DFT results

Task: estimate the optB88-vdW result for SrCaRuCuO₆ [R3] (remark: doubtful: it includes the strain energy of another functional's geometry).
Answer: mixing enthalpy with respect to R3 Ca₂RuCuO₆ and R3 Sr₂RuCuO₆ 9.449 meV per atom